In the lab, Ti3Si0.5Al0.5C2 (alloy, P63/mmc) shows a density of 4.35 g/cm³ (polycrystal, 298 K). AlC₄SiTi₆ (P6̄m2, #187) was studied in DFT (PBEsol), where its a equals 3.048 Å, its c equals 18.03 Å, its ρ_calc equals 4.467 g cm⁻³ and its mean nearest-neighbor separation equals 2.202 Å.
AgBiO₂ (P4mm, #99) was studied in DFT-LDA (remark: without LO-TO splitting), where its highest optical phonon frequency at Γ equals 389 1/cm.
As₂Be₂Ca (P3̄m1, #164) (uniaxially strained by +1% along [0001]) was studied in r2SCAN meta-GGA, where its lowest optical phonon frequency at Γ (imaginary shown as negative) equals 92.46 1/cm.
NiTiSb (F-43m) was studied in DFT (PBEsol), where its ΔHf equals -0.5 eV/atom.
S₄SnV (P3m1, #156) (in the unit cell of VSnSe₄) was studied in r2SCAN meta-GGA, where its computed energy band gap equals 0.0 eV.
Within WC, Ca₂O₆PbTi (Fm3̄m, #225) is found to have an orientationally averaged effective hole mass (harmonic average) of 1.181 m_e.
Within PBE+U, Ba₄F₁₄Ni₃ (P6̄2m, #189) is found to have an atomic volume of 16 A^3/atom.
CoCuMn₂Sb₂ (P4̄m2, #115) (ε_biax = +3% in the (100) plane) was studied in DFT (PBEsol), where its computed energy band gap equals 0.0 eV.
Fe₂MnNi₉ (P4/mmm, #123) (+2.25% equibiaxial strain in (001), other strain components zero) was studied in MACE-MPA-0 (machine-learned potential), where its strain energy Es equals 14.68 meV atom⁻¹ and its average in-plane normal stress (+ tensile, − compressive) equals 8.727 GPa.
Within DFT (PBE), Ge₃Si₂Sn (Imm2, #44) (ε_biax = -1.2% in the (001) plane) is found to have a longest Sn bond length in the first coordination shell of 2.662 Å and a lattice strain Δd/d0 of the (001) planes of 0.896 %.
Mn₂TlV (Fm3̄m, #225) was studied in r2SCAN meta-GGA (remark: doubtful), where its θD from elastic constants equals 225.9 K.
Within PBE0@PBE, ordered Mg₀.₂₅Cd₀.₂₅Zn₀.₅O (Pm, #6) (+3% shear deformation between [100] and [010]) is found to have a computed energy band gap of 3.0 eV.
Within rev-vdW-DF2, Au₃InO₂ (Pmma, #51) (uniaxially strained by +0.75% along [001]) is found to have a computed energy band gap of 0.0 eV.
Within DFT (PBEsol), Pb2STe (R-3m) is found to have an a of 4.362 Å, a c of 21.34 Å, a ρ_calc of 8.133 g cm⁻³ and a mean nearest-neighbor separation of 3.033 Å.
Within r2SCAN meta-GGA, CO2 (P6222) is found to have a conduction-band effective mass of 1.23 m_e.
As measured, unstrained InGaZnO4 (phase not stated) has a band gap of 3.4 eV. Within HSEsol, InGaZnO4 (R3m) (-1.6% biaxial strain in the (0001) plane) is found to have a computed energy band gap of 2.7 eV.
Within HSE06 hybrid DFT, IrNa₄O₄ (I4/m, #87) is found to have a magnetization M of 0.3 μ_B/atom.
Ga₆N₅P (P31m, #157) was studied in DFT (PBEsol), where its S-wave velocity of the polycrystalline material equals 3.987 km s⁻¹ and its θD from elastic constants equals 567.4 K.
Within rev-vdW-DF2, ordered W₀.₂₅Mo₀.₇₅SSe (Pm, #6) (ε_biax = -2% in the (001) plane) is found to have an atomic volume of 19 A^3/atom.
Within DFT (PBE), Nb₆Pt₅V₄ (P4₂/mnm, #136) is found to have an atomic volume of 16 A^3/atom.
ReS₂Se₂W (P3m1, #156) was studied in DFT (PBEsol), where its average DOS within approximately ±0.2 eV of the Fermi level equals 0.461 states/eV per atom.
C₄PdPtRb₄ (C2/m, #12) was studied in DFT (PBEsol), where its shortest bond length from Rb to its first coordination sphere equals 3.116 Å and its longest Rb bond length in the first coordination shell equals 3.859 Å.
Within rev-vdW-DF2, Mo₄Se₄Te₆Ti (P3m1, #156) (remark: doubtful: the average over energy may be far from the value at the Fermi level itself, and can even change the other way) is found to have an average DOS within approximately ±0.4 eV of the Fermi level of 0.558 states/eV per atom.
Fe₅Ni₃ (C2, #5) (-4.5% axial strain along [010] at fixed cross-section) was studied in PET-OMat-S (machine-learned potential), where its strain energy Es equals 18.85 meV atom⁻¹ and its stress along the uniaxial loading direction (positive for tension) equals -11.33 GPa.